Ta(NH3)Cl4(ads) → TaCl4(ads) + NH3(ads) on ε-TaN(10-11) (N termination) was studied in rev-vdW-DF2, where its Ta–N distance in the transition state, breaking bond equals 3.24 angstrom, its transition-state imaginary-mode wavenumber with immobile slab atoms, sign dropped equals 160 cm-1, its net Bader charge on the adsorbate in the activated complex equals -0.65 e and its ZPE difference between transition state and initial state equals -0.07 eV.